First-principles data

gas-phase reaction La(iPr-fmd)3 → La(iPr-fmd)2 + iPr-fmd, iPr-fmd: N,N'-diisopropylformamidinato by ωB97M(2)//PBE0-D3(BJ) (remark: not checked against measurements) => bond dissociation enthalpy, ΔH_298 484.5 kJ/mol
the gas-phase reaction CH2Br2 → CHBr2 + H by CCSD(T)//PBE0-D3(BJ) => bond dissociation enthalpy, ΔH_298 407.5 kJ/mol
gas-phase reaction GeCl4 → GeCl3 + Cl by PBE0-D3(BJ) => bond dissociation enthalpy, ΔH_298 362.4 kJ/mol, reaction entropy at 298 K and 1 bar 153 J/(mol K)
the gas-phase reaction BiH2(NEt2) → BiH2 + NEt2 by ωB97M(2)//PBE0-D3(BJ) (remark: not checked against measurements) => bond dissociation enthalpy, ΔH_298 165.4 kJ/mol